Calculated properties

At the r2SCAN+rVV10 level, Fe2CoPt6Ni3 (space group C2/m, No. 12) shows an electronic DOS in a window of about ±0.4 eV centered on the Fermi energy of 0.642 states/eV per atom, a spin polarization near the Fermi level of -53.91 % and a max. atomic spin moment ms of 3.462 Bohr magnetons.